Computed values

β-trisilicon tetranitride [P63/m, no. 176], Y_Si center, charge -1, no free-carrier scattering, 1e20 defects/cm³ by r2SCAN + T-matrix and Boltzmann transport (remark: this method missed its lab check on dopants that give free carriers; the defect's scattering is probably a little low; this method makes the pure crystal's conductivity far too high) => 300 K lattice thermal conductivity k⊥c 43.3 W/(m K), κph(300 K) along c 76.8 W/(m K)